When a surface Pt atom (bonded to H and 9 Pt; level with the adsorbate-free surface's top heavy atom; one of 3 alike) beside the adsorbed product of the step Pt(MeCp)Me3 → C9H15Pt* + H* (Pt(MeCp)Me3 dissociates at a C-H bond of the ring's methyl) on adsorbate-free Pt(111) (surface coverage 0.94 nm⁻²) is calculated with r²SCAN ΔSCF on r²SCAN+rVV10 geometries (remark: its lab check passed, but had no case like this; the program warned about the relaxation's electronic state; the product may have lower forms), the core-level Pt 4f7/2 binding energy (from the Fermi level, calibrated to one measured line) is 70.90 eV, the core-level Pt 4f7/2 binding-energy shift (relative to the substrate's own line) is -0.16 eV, the initial-state part of the Pt 4f7/2 shift (relative to the substrate's own line) is -0.38 eV and the final-state (screening) part of the Pt 4f7/2 shift (relative to the substrate's own line) is 0.22 eV.